According to r2SCAN, the V_Ni–O complex in NiSi in Pnma (O next to 3 Si) has a shortest O-Si distance of 1.74 Å and a distance of O from the nearest ideal Ni site (a vacated one) of 1.16 Å.